First-principles data

Crystal & Symmetry & System & Theory & Remark & Result \\
\hline
Pb7S3Se3Te & Cm & Na substituting for Pb (site 2 of 7), 1 in 21 & HSE & doubtful: it includes the strain energy of another functional's geometry & substitution energy -0.4 eV \\
monoclinic Pb$_{5}$SnTe$_{6}$ & C2/m & - & PET-OMat-S (machine-learned potential) & - & shear modulus (Hill average) 18.23 GPa; Young's modulus (Hill average) 46.97 GPa; Poisson's ratio (Hill average) 0.289; longitudinal speed of sound in a polycrystal 2.844 km/s; transverse speed of sound in a polycrystal 1.551 km/s; elastic Debye temperature 157.3 K \\
rhombohedral Ga$_{6}$AlAs$_{7}$ & R3 & point defect Ga$_\text{As}$[0] (site 3 of 3), 42-atom cell & r2SCAN+rVV10 & - & calculated widest gap near the Fermi level 0.822 eV; calculated gap between filled and empty levels 0.000 eV \\
rhombohedral SrCa$_{8}$Pd$_{6}$ (11$\bar{2}$0) surface & R$\bar{3}$ & 8.6 Å film & SCAN+rVV10 & - & calculated band gap 0.0 eV \\
tetragonal Ba$_{3}$InSe$_{4}$Cl & I4/mcm & point defect V$_\text{In}$[0], 36-atom cell & r²SCAN & - & mean outward shift of the defect site's first shell of neighbours -0.420 Å; largest shift of a host atom 0.762 Å \\
CaZn2Al2 & I4/mmm & (100) surface, 6.1 Å film & PET-OMat-S (machine-learned potential) & - & surface energy 0.9 J/m² \\
monoclinic Sr$_{3}$Al$_{2}$Ge$_{4}$ (110) surface & C2/m & 3.9 Å film & HSE12 & - & calculated band gap 0.7 eV \\
hexagonal MgZrNi & P$\bar{6}$2m & - & AM05 & - & density of states within about 0.4 eV of the Fermi level 0.894 states/eV per atom \\
cubic Mn$_{2}$IrSi & F$\bar{4}$3m & - & GGA-PBEsol & - & volume 12 Å³ per atom \\
Ca2LaSe3 & P-3m1 & neutral Se interstitial, 24-atom cell & r²SCAN & - & density of states within about 0.4 eV of the Fermi level 0.185 states/eV per atom \\
tetragonal AgCu$_{5}$Zn$_{4}$ & P4/mmm & point defect Au$_\text{Ag}$, 1 in 4 & r²SCAN & doubtful: two programs disagree under PBEsol & lattice constant c 15.70 Å \\
tetragonal ZrMn$_{2}$Pd$_{9}$ & P4/mmm & point defect Zn$_\text{Pd}$ (site 4 of 4), 1 in 18 & BEEF-vdW & doubtful: it includes the strain energy of another functional's geometry & substitution energy -0.4 eV \\
rhombohedral TiNb$_{3}$CN$_{3}$ & R3m & - & mTASK & - & density of states within about 0.2 eV of the Fermi level 0.337 states/eV per atom \\
tetragonal Ti$_{5}$In$_{2}$Sb (100) surface & I4/mmm & 4.1 Å film & WC & - & density of states within about 0.2 eV of the Fermi level 1.196 states/eV per atom \\
wurtzite MgSe & P63mc & Ag substituting for Mg, 1 in 24 & OFR2 & doubtful: it includes the strain energy of another functional's geometry & substitution energy 3.5 eV \\
tetragonal Ga$_{5}$Al$_{2}$Sb$_{7}$ & I$\bar{4}$m2 & point defect Sn$_\text{Sb}$ (site 4 of 4), 7.14% Sn & r2SCAN+D3(BJ)-ATM & doubtful & net spin moment of the cell 0.407 μB; largest spin moment on one atom 0.065 μB \\
orthorhombic SrAg$_{4}$Ge$_{2}$ & Cmmm & - & GGA-PBEsol & - & elastic Debye temperature 244.0 K \\
LaYBC2 & I4mm & (100) surface, 9.4 Å film & WC & - & density of states within about 0.2 eV of the Fermi level 0.557 states/eV per atom \\
orthorhombic La$_{2}$AlSi (010) surface & Amm2 & 4.5 Å film & GGA-PBEsol & doubtful & density of states within about 0.2 eV of the Fermi level 1.255 states/eV per atom \\
rhombohedral Mg$_{4}$Pt$_{3}$ (0001) surface & R$\bar{3}$m & 14.1 Å film & r²SCAN & doubtful & density of states within about 0.2 eV of the Fermi level 0.333 states/eV per atom \\
A15 Nb$_{3}$Te & - & - & mBEEF & - & density of states within about 0.4 eV of the Fermi level 0.507 states/eV per atom \\
RhNi3Se8 & P-3m1 & sheet, 1 layer & r2SCAN+rVV10 & - & energy of formation -0.2 eV per atom \\
In4Al3P6As & R3m & Ge substituting for In (site 1 of 4), 1 in 12 & DFT-LDA & doubtful: it includes the strain energy of another functional's geometry & substitution energy 1.2 eV \\
trigonal TaWN & P31m & point defect V$_\text{N}$[0] (site 2 of 2), 27-atom cell, from the pure elements & optB88-vdW & doubtful: it includes the strain energy of another functional's geometry & defect formation energy 2.3 eV \\